According to PBEsol on r²SCAN geometries, B on Ta's site in amorphous Ru37Ta37N26 (mean over sites) (remark: not checked against measurements; a learned potential made the glass; only 1 site gave a value; sites were chosen for an easy hop of the host's atom) has a migration barrier into a neighboring Ta vacancy of 0.50 eV.